Computed values

When trigonal CaAl₂CGe (space group #156) is calculated with PBEsol, the density of states N(E) averaged over approximately EF ± 0.2 eV is 0.207 states/eV per atom.

When monoclinic Pt-Ni-Cd compound Pt₂NiCd (space group #12) (biaxial ε∥ = +1%, (010) plane) is calculated with LDA (VWN), the density of states N(E) averaged over approximately EF ± 0.2 eV is 0.963 states/eV per atom and the average Fermi velocity is 3.419 10⁵ m/s.

When orthorhombic zirconium molybdenum ruthenium silicide (Zr₂MoRu₃Si₃) (space group #38) is calculated with PBEsol (remark: doubtful: the average over energy may be far from the value at the Fermi level itself, and can even change the other way), the density of states N(E) averaged over approximately EF ± 0.2 eV is 0.574 states/eV per atom.

We ran PBEsol on hexagonal Gd-Cu-Sn compound GdCuSn (space group #186) (remark: doubtful) and found that its density of states N(E) averaged over approximately EF ± 0.2 eV is 0.203 states/eV per atom and its spin polarization near EF is 30.27 %.

We ran revPBE+D3(BJ) on fcc Ag and found that its density of states N(E) averaged over approximately EF ± 0.2 eV is 0.256 states/eV per atom, its average Fermi velocity is 14.46 10⁵ m/s, its isotropic shear modulus μ (Hill approximation) is 39.43 GPa, its aggregate Young's modulus Y (VRH) is 106.4 GPa, its C11 is 145.1 GPa and its C12 is 103.9 GPa. Measurements on it find a shear modulus of 29 GPa (polycrystal, cast block, average over directions, torsion), a Young's modulus of 76 GPa (fcc, 293 K), a C11 of 123 GPa and a C12 of 91.5 GPa (single crystal, 293 K, ultrasonic).

We ran PBEsol on rhombohedral Li-Mg-Co-Au compound Li₂Mg₄CoAu (space group #166) (uniaxial [0001] strain of -1.2%) and found that its density of states N(E) averaged over approximately EF ± 0.2 eV is 0.529 states/eV per atom, its elastic strain energy is 0.885 meV/atom and its σ (uniaxial, tension positive) is -1.437 GPa.

When monoclinic Cu₂NCl (space group #5) is calculated with revTPSS, the density of states N(E) averaged over approximately EF ± 0.2 eV is 0.428 states/eV per atom and the average Fermi velocity is 3.687 10⁵ m/s.

We ran PBEsol on trigonal MnVCS (space group #156) (biaxial ε∥ = +2.4%, (0001) plane) and found that its density of states N(E) averaged over approximately EF ± 0.2 eV is 0.680 states/eV per atom, its spin polarization near EF is -12.03 %, its highest spin magnetic moment among all atomic sites is 2.147 μ_B and its half-trace of the in-plane stress tensor (compression negative) is 7.840 GPa.

We ran r2SCAN on NaTl-type LiCd (space group #227) and found that its density of states N(E) averaged over approximately EF ± 0.2 eV is 0.313 states/eV per atom and its average Fermi velocity is 10.88 10⁵ m/s.

When Mn2AlBi3 (space group P-6m2) (at 9 GPa) is calculated with r2SCAN, the density of states N(E) averaged over approximately EF ± 0.2 eV is 0.581 states/eV per atom, the spin polarization near EF is -8.02 % and the highest spin magnetic moment among all atomic sites is 3.391 μ_B.

We ran PBE+D3(BJ) on cubic Ag-Au-Bi compound Ag₂AuBi (space group #216) and found that its density of states N(E) averaged over approximately EF ± 0.2 eV is 0.486 states/eV per atom and its average Fermi velocity is 7.092 10⁵ m/s.

When hexagonal niobium tantalum carbide (NbTa₂C₃) (space group #189) (at a pressure of 10 GPa) is calculated with r2SCAN, the density of states N(E) averaged over approximately EF ± 0.2 eV is 0.759 states/eV per atom.

We ran LDA on a sheet of YCI (+4.5% in-plane uniaxial strain perpendicular to the shortest lattice vector) and found that its density of states N(E) averaged over approximately EF ± 0.2 eV is 0.312 states/eV per atom, its elastic strain energy is 9.475 meV/atom and its 2D uniaxial stress σ (positive in tension) is 2.961 N/m.

When hexagonal titanium nitride (TiN) (space group #194) is calculated with r2SCAN, the density of states N(E) averaged over approximately EF ± 0.2 eV is 0.354 states/eV per atom.

When Mn3AuZn2 (space group Cmmm) is calculated with RPBE, the density of states N(E) averaged over approximately EF ± 0.2 eV is 0.795 states/eV per atom, the spin polarization near EF is -65.02 % and the highest spin magnetic moment among all atomic sites is 3.339 μ_B.

When orthorhombic InCuOTe (space group #25) is calculated with PBE+U, the density of states N(E) averaged over approximately EF ± 0.2 eV is 0.278 states/eV per atom and the average Fermi velocity is 4.616 10⁵ m/s.

When HfZr5Au2Ag (space group Fmm2) (+3% biaxial strain in the (001) plane) is calculated with PBEsol, the density of states N(E) averaged over approximately EF ± 0.2 eV is 0.657 states/eV per atom, the elastic strain energy is 9.952 meV/atom and the half-trace of the in-plane stress tensor (compression negative) is 2.739 GPa.

We ran LDA on a sheet of PbGeS2Se2 (+2.4% biaxial strain in its plane) and found that its density of states N(E) averaged over approximately EF ± 0.2 eV is 0.309 states/eV per atom, its elastic strain energy is 12.24 meV/atom and its mean normal membrane stress (tension positive) is 2.042 N/m.

When monoclinic scandium cobalt ruthenium oxide (Sc₂CoRuO₆) (space group #12) is calculated with optB88-vdW, the density of states N(E) averaged over approximately EF ± 0.2 eV is 0.425 states/eV per atom, the spin polarization near EF is -90.38 % and the highest spin magnetic moment among all atomic sites is 1.351 μ_B.

We ran r2SCAN on tetragonal titanium sulfide (TiS) (space group #129) (keeping the ZrS lattice) and found that its density of states N(E) averaged over approximately EF ± 0.2 eV is 0.863 states/eV per atom and its average Fermi velocity is 4.197 10⁵ m/s.

When cubic Nb-W compound NbW (space group #221) is calculated with r2SCAN, the density of states N(E) averaged over approximately EF ± 0.2 eV is 0.614 states/eV per atom, the average Fermi velocity is 7.837 10⁵ m/s, the isotropic shear modulus μ (Hill approximation) is 72.06 GPa, the aggregate Young's modulus Y (VRH) is 196.8 GPa, the C11 is 380.6 GPa and the C12 is 174.5 GPa.

When TiMoN2 (space group Pmm2) (+2% biaxial strain in the (100) plane) is calculated with PBEsol (remark: doubtful), the density of states N(E) averaged over approximately EF ± 0.2 eV is 0.102 states/eV per atom.

We ran PBE on a sheet of HfSnSe₂Te₂ (isotropic in-plane strain of -3%) and found that its density of states N(E) averaged over approximately EF ± 0.2 eV is 0.251 states/eV per atom and its mean normal membrane stress (tension positive) is -2.163 N/m.

When tetragonal barium calcium iron oxide (BaCaFe₂O₆) (space group #123) (FM state) is calculated with PBEsol (remark: doubtful), the density of states N(E) averaged over approximately EF ± 0.2 eV is 0.225 states/eV per atom and the spin polarization near EF is -31.16 %.